{"compound": "reaction Ir(MeCp)(cod)* → Ir(MeCp)* + cod* on Ir(211) precovered with 7.7 NH per nm²", "system": "1.82 nm² cell, cod: 1,5-cyclooctadiene", "method": "harmonic transition-state theory on RPBE//rev-vdW-DF2", "remark": "DFT didn't follow the whole path; may be too fast, as any rise to the separated fragments isn't counted; the reactant is unbound in this method, so this means little", "log₁₀ of the forward rate constant k_f (s⁻¹) at 200 °C": -8.8, "log₁₀ of the forward rate constant k_f (s⁻¹) at 300 °C": -4.9, "log₁₀ of the forward rate constant k_f (s⁻¹) at 400 °C": -2.1}
{"compound": "reaction Rh(hfac)(CO)2* → Rh(CO)2* + hfac* on Rh(211) precovered with 11.2 B per nm²", "system": "1.78 nm² cell, hfac: hexafluoroacetylacetonate", "method": "harmonic transition-state theory on optB88-vdW//rev-vdW-DF2", "remark": "the same calculation in rev-vdW-DF2 missed its lab check on clean surfaces' barriers; the surface itself rearranges; DFT didn't follow the whole path; may be too fast, as any rise to the separated fragments isn't counted", "log₁₀ of the forward rate constant k_f (s⁻¹) at 200 °C": 4.7, "log₁₀ of the forward rate constant k_f (s⁻¹) at 300 °C": 6.2, "log₁₀ of the forward rate constant k_f (s⁻¹) at 400 °C": 7.3, "log10 γ at 300 °C, γ = reaction probability per gas-surface collision": 0.0}
{"compound": "dissociation of adsorbed HI into adsorbed H and I on Ru(0001) with 9.8 preadsorbed CO per nm²", "system": "surface cell area 1.02 nm²", "method": "harmonic transition-state theory on rev-vdW-DF2", "remark": "this method missed its lab check on clean surfaces' barriers; the saddle is mainly another motion than the bond's breaking", "log₁₀ of the forward rate constant k_f (s⁻¹) at 200 °C": 12.7, "log₁₀ of the forward rate constant k_f (s⁻¹) at 300 °C": 12.7, "log₁₀ of the forward rate constant k_f (s⁻¹) at 400 °C": 12.8, "log10 of the reverse rate constant in s⁻¹ at 300 °C, per site at unit coverages": -1.3}